Calculated properties

| Compound | Symmetry | System | Method | Remark | Result |
|---|---|---|---|---|---|
| gas-phase dissociative electron attachment e⁻ + BMeCl2 → BCl2 + CH3⁻ | - | - | ωB97M-V//ωB97X-D3(BJ) | not checked against measurements | thermochemical onset at 0 K 4.56 eV |
| Si dangling bond with two Si and one O back bonds near the interface of Si(001) with an Al2O3/SiO2 stack | - | 0.5 Å into the silicon from its lower (001) interface with SiO2 (interface 4) | HSE | one site in one model; this method failed its lab check | thermodynamic transition level ε(+1/0) relative to the Si valence band maximum 0.43 eV; (+1/0) charge transition level below the CBM of Si 0.70 eV; +1/0 trap level above the valence band edge of amorphous Al2O3 3.59 eV; conduction band minimum of amorphous Al2O3 minus the (+1/0) charge transition level 1.85 eV; +1/0 trap level above the valence band edge of amorphous SiO2 4.08 eV; conduction band minimum of amorphous SiO2 minus the (+1/0) charge transition level 3.39 eV |
| amorphous phase of HfSiO4 | - | reaction Hf-O + NH3 → Hf-NH2 + H-O of one molecule with one Hf-O bond, for a single typical 2.07 Å bond, target Hf 6-fold coordinated by O, leaving O attached to 1 Si and 2 Hf at 100° and 141° to the bond | PBE0-D3(BJ) on r2SCAN+rVV10 geometries | the same calculation in r2SCAN+rVV10 missed its lab check on reaction energies; a learned potential made the glass; other bonds change too; the search is unsure in glasses with a metal; the attacked bond doesn't fully break | reaction energy ΔE referenced to the isolated molecule and the bare glass, negative if favorable 0.55 eV |
| gas-phase reaction TeCl(OH) → TeCl + OH | - | - | PBE0-D3(BJ) | - | length of the Te-O bond to the dissociating ligand before dissociation 1.942 Å; Σ(Wiberg-Mayer bond orders) to the leaving ligand 0.86; relaxed force constant of the breaking bond 348 N/m; net Bader charge on the leaving group in the reactant -0.53 e; D_e (frozen fragment geometries) 294 kJ mol⁻¹ |
| gas-phase dissociative ionization e⁻ + SiMe3Cl → SiMe2Cl⁺ + CH3 + 2 e⁻ | - | - | ωB97M-V//ωB97X-D3(BJ) | not checked against measurements | thermochemical onset at 0 K 10.60 eV |
| diffusion of the Si vacancy in bulk fluorite CoSi2 | - | - | GGA-PBEsol | not checked against measurements | migration energy (E_m) 1.73 eV |
| NbHCp adsorbed on Si-terminated NbSi2(10-12) | - | - | rev-vdW-DF2 | this method missed its lab check | reaction energy of formation from solid niobium, gaseous CH4 and gaseous H2 2.88 eV |
| a-GaZnO (Ga:Zn = 1:2) | - | Ga atom (bonded to 4 O; 3.02 Å from the defect) at interstitial H (charge -1; as a hydroxyl; nearest metals Zn at 2.5 Å, Zn at 2.7 Å, Zn at 2.8 Å, Ga at 2.9 Å and Ga at 3.0 Å) | HSE06 on r2SCAN geometries | such values missed their lab check; a learned potential made the glass; it may ionize in a larger cell; metals trap two of the electrons, and in HSE06 such forms are almost never as stable as charge +1 | ⁷¹Ga quadrupole coupling constant (C_Q) 17.7 MHz |
| amorphous InGaZnO4 (cooled at 270 K/ps) | - | Ga atom (bonded to 4 O; 3.00 Å from the defect) at an O vacancy (charge +2; the missing O was bonded to 1 Ga and 2 Zn; nearest metals Ga at 2.0 Å, Ga at 3.0 Å, Zn at 3.0 Å, Zn at 3.0 Å and Ga at 3.1 Å) | LAK on r2SCAN geometries | such values missed their lab check; a learned potential made the glass; includes a lasting rearrangement of the glass | ⁷¹Ga quadrupole coupling constant (C_Q) 16.7 MHz |
| 5-layer stack of WS2 in AbA CaC AbA BcB CaC stacking | - | stacking sequence read from the bottom up, capital letters denote anions | optB86b-vdW | not checked against measurements | vdW gap d_vdW between layers 1 and 2 from the bottom (atomic plane to atomic plane) 3.068 Å; vdW gap d_vdW between layers 2 and 3 from the bottom (atomic plane to atomic plane) 3.066 Å; vdW gap d_vdW between layers 3 and 4 from the bottom (atomic plane to atomic plane) 3.065 Å; vdW gap d_vdW between layers 4 and 5 from the bottom (atomic plane to atomic plane) 3.067 Å |
| wurtzite AlN | P6_3mc | arsenic substitutional on aluminum (As_{Al}), charge -1, spin 1/2, about Cs symmetry, nucleus: N with 3 Al at 1.82 to 1.83 Å, 2.49 Å from the atom with the most spin | HSE | this charge is never the stable one | l = 1 component of the spin population in the atom's PAW sphere 0.136 electrons |
| aqueous [Ru(C3H2O4)(H2O)4]⁺ | - | octahedral, doublet, ligand bound by 2 carboxyl O; ligand, in any protonation state: malonate | B3LYP-D4/C-PCM with 12 explicit outer waters | - | average Ru–O bond distance for coordinated carboxy groups 2.010 Å; mean ruthenium–oxygen distance for inner-sphere water ligands 2.071 Å; number of hydrogen bonds accepted from the solute by outer-shell water molecules 8; number of hydrogen bonds accepted from outer-sphere water molecules 4 |